r2SCAN+rVV10 predicts that ordered Ca3Sb1.5P0.5 (P2_1/c) has a distance to the next valence band of 0.04 eV.